First-principles data

- Pd3Se2 (space group R32, #155), at 7.5 GPa: r2SCAN density of electronic states g(E) within roughly 0.2 eV on either side of the Fermi level 0.338 states/eV per atom
- Sc2TiCu3 (space group Cmmm, #65): rev-vdW-DF2 density of electronic states g(E) within roughly 0.2 eV on either side of the Fermi level 1.076 states/eV per atom, spin polarization around the Fermi energy 28.00 %, maximum local spin moment 0.550 μ_B
- In3NAs2 (space group P3m1, #156), +3% uniaxial strain along [0001], other dimensions held: WC density of electronic states g(E) within roughly 0.2 eV on either side of the Fermi level 0.156 states/eV per atom
- Mg2B (space group P-3m1): HSE06 density of electronic states g(E) within roughly 0.2 eV on either side of the Fermi level 0.189 states/eV per atom, G_VRH 46.37 GPa, E_VRH 113.7 GPa, elastic stiffness constant C11 186.7 GPa, elastic stiffness constant C12 41.81 GPa, elastic stiffness constant C13 16.47 GPa
- La4Sc4SeS (space group C2/m): HISS+SOC density of electronic states g(E) within roughly 0.2 eV on either side of the Fermi level 1.221 states/eV per atom
- WAl3 (space group Pm-3m, #221), on the lattice of TiAl3: WC density of electronic states g(E) within roughly 0.2 eV on either side of the Fermi level 0.784 states/eV per atom, average Fermi velocity 4.067 10⁵ m/s
- MgAg2Al2 (space group C2/m, #12), at 3 GPa: PBEsol density of electronic states g(E) within roughly 0.2 eV on either side of the Fermi level 0.250 states/eV per atom
- KSe8 (space group I4/mmm, #139): PBEsol density of electronic states g(E) within roughly 0.2 eV on either side of the Fermi level 0.482 states/eV per atom
- Ti2SSeTe2 (space group P3m1, #156), -1.2% biaxial strain in the (0001) plane: rVV10 density of electronic states g(E) within roughly 0.2 eV on either side of the Fermi level 0.499 states/eV per atom, E(ε) − E(0) 2.550 meV atom⁻¹, average in-plane stress (tensile positive) -1.349 GPa
- Ge3C (space group P3m1, #156): r2SCAN density of electronic states g(E) within roughly 0.2 eV on either side of the Fermi level 0.147 states/eV per atom, average Fermi velocity 4.293 10⁵ m/s
- VPd (space group Pmma, #51), -0.75% uniaxial strain along [100]: optPBE-vdW density of electronic states g(E) within roughly 0.2 eV on either side of the Fermi level 1.306 states/eV per atom, average Fermi velocity 2.623 10⁵ m/s, E(ε) − E(0) 0.606 meV atom⁻¹, uniaxial stress (+ tensile, − compressive) -1.869 GPa
- NiCu2 (space group P-3m1, #164), +2.25% uniaxial strain along [11-20]: vdW-DF2 density of electronic states g(E) within roughly 0.2 eV on either side of the Fermi level 0.657 states/eV per atom, average Fermi velocity 4.460 10⁵ m/s, E(ε) − E(0) 2.405 meV atom⁻¹, uniaxial stress (+ tensile, − compressive) 1.946 GPa